Computed values

Formula, Space group, Theory, Energy of mixing from ZrGeO4 and ZrSiO4 in the I41/a structure [meV/atom]
tetragonal Ge1 O8 Si1 Zr2, I-4, rigid-ion Morse (force field), 4.209